First-principles data

optB88-vdW//r2SCAN+rVV10 predicts that the reaction O-H* + Ru(EtCp)2 → O-Ru(EtCp)* + EtCpH (Ru(EtCp)2 = bis(ethylcyclopentadienyl)ruthenium) at a full inhibitor layer of aniline (bound by aniline + OH* → C6H6N* + H2O; 4.2 per nm²), less one molecule per cell, on amorphous HfO₂ with 6.7×10¹⁴ OH/cm² (1.19 nm² supercell) (remark: not checked against measurements; one patch of a glass that a learned potential made) has a reaction energy (from the separated reactants to the adsorbed products) of 0.40 eV and a reaction energy (from the separated reactants to the separated products) of 1.35 eV.

r2SCAN meta-GGA predicts that interfacial Sn in the Cu(111)/Si₃N₄(0001) coincidence interface (beta polymorph of Si₃N₄) (0.50 nm² of interface per solute atom, surface cell ratio 9:1, relative rotation 0°, residual Si₃N₄ strain -0.3% / -0.3%) (remark: not checked against measurements; an idealized interface, with no sites tried inside the Si3N4) has a segregation energy from a substitutional site in bulk Cu (negative if bound) (most stable site) of -0.43 eV.

r2SCAN meta-GGA gives a freestanding 0.61 nm thick membrane with (110) surface orientation, made of nickel monoaluminide (space group Pm3̄m, #221) (slab of 3 atomic layers, ordered Cl adlayer (8.6 atoms/nm²) on the top surface, 300 K, transport along [001]) (remark: not checked against measurements; the adsorbed atoms are so close that they probably repel and overlap) a ballistic conductance per width of 6.22 G₀/nm, a ballistic conductance per cross-sectional area of 0.794 ×10¹⁵ S/m², a ratio to the bulk's ballistic conductance per area of 0.804, a ratio to the bulk's conductivity (at the same constant relaxation time) of 0.646 and a ratio to the clean film's ballistic conductance (along the same crystal direction) of 0.668.

HSE06 on r2SCAN geometries predicts that an O atom (bonded to 1 In, 1 Ga and 1 Zn; 3.17 Å from the defect) at an O vacancy holding one H (charge +1; as H on metal; the missing O was bonded to 2 In, 1 Ga and 1 Zn; nearest metals In at 2.1 Å, Zn at 2.2 Å, Ga at 2.2 Å, In at 2.8 Å and Ga at 3.3 Å) in amorphous InGaZnO₄ quenched at 3 K/ps (remark: such values missed their lab check; a learned potential made the glass; includes a lasting rearrangement of the glass) has a quadrupole coupling C_Q of ¹⁷O of 5.25 MHz.

r2SCAN-D4//ωB97X-D3(BJ) predicts that the electron-induced loss of a singly charged oxygen cation from gas-phase POF₂ leaving neutral PF₂ and 2 free electrons (remark: not checked against measurements) has a thermochemical threshold energy at 0 K of 19.01 eV.

r2SCAN+rVV10//rev-vdW-DF2 gives Al(CH3)I2 adsorbed on Al-terminated Al3Ti(110) (remark: the same calculation in rev-vdW-DF2 missed its lab check on binding energies; some starts fell apart, so it may be short-lived) a harmonic free energy of adsorption at 10 Pa (200 °C) of -0.73 eV, a harmonic free energy of adsorption at 10 Pa (300 °C) of -0.46 eV and a harmonic free energy of adsorption at 10 Pa (400 °C) of -0.19 eV.

transition-state theory on rev-vdW-DF2//r2SCAN+rVV10 predicts that the reaction Ru(EtCp)2 → C14H17Ru* + H* (by C-H scission; Ru(EtCp)2 = bis(ethylcyclopentadienyl)ruthenium) at a full inhibitor layer of aniline (bound by aniline → C6H6N* + ½ H2; 2.0 per nm²), less one molecule per cell, on bare W(110) surface (supercell area 1.48 nm², p_gas = 10 Pa) (remark: not checked against measurements; with estimated vibrations) has a Arrhenius activation energy of the reaction from the adsorbed state (250 °C) of 0.37 eV, a log10 of the rate constant of the reaction from the adsorbed state in s⁻¹ (250 °C) of 9.5, a log10 of the reverse rate constant in s⁻¹ (250 °C) of 4.6 and a log10 of the reaction probability per collision (250 °C) of 0.0.

HSE06 hybrid DFT gives wurtzite AlN with La on 8.33% of the cation sites (stress-free, one quasi-random Al44La4N48 cell) (remark: the same calculation in r2SCAN+rVV10 missed its lab check) an optical permittivity perpendicular to c of 4.53 and an optical permittivity along c of 4.67.

rev-vdW-DF2 predicts that the MoO₂Br adsorbate on the Si termination of hexagonal MoSi₂(101̄1) has a zero-point energy change on adsorption of 0.04 eV, a net Bader charge on the adsorbate of -1.77 e, a work function change on adsorption (one adsorbate per 1.07 nm²) of 0.11 eV and a highest harmonic wavenumber of the adsorbate of 622 cm-1.

r2SCAN meta-GGA predicts that S substituting for Co at the coincidence interface of Si-terminated CoSi2(111) with Ti(0001) (0.86 nm² of interface per solute atom, supercell with 7:12 surface cells, rotation angle 10.9°, in-plane strains in Ti of -2.2% and -2.2%) (remark: this method missed its lab check; an idealized interface, with no sites tried inside the Ti; the partner has distorted; the fracture surfaces are metastable; a lower, rearranged form isn't counted; the host has moments that may be an artifact; the interface was relaxed in a higher electronic state; the conductor would break within itself first) has a Rice-Wang change in the work of separation per solute atom (negative if embrittling) (solute on the Ti fracture surface) of -4.04 eV and a change in the work of separation per area (solute on the Ti fracture surface) of -0.76 J/m².

rev-vdW-DF2 predicts that CH₃C(CH₂)N adsorbed on the Mo (110) facet (remark: this method missed its lab check) has a formation energy (against CH4(g), NH3(g) and H2(g)) of 0.71 eV.

r2SCAN+rVV10 predicts that w-Zn₀.₆₇Mg₀.₃₃O:Be with Be at 8.33% of cation sites (zero stress, one Zn₂₈Mg₁₆Be₄O₄₈ SQS supercell, coherent switching path through the planar layered-hexagonal structure) has a volume per cation site (at the transition state) of 21.57 Å³, a c/a ratio (at the transition state) of 1.303 and a computed band gap (at the transition state) of 2.18 eV.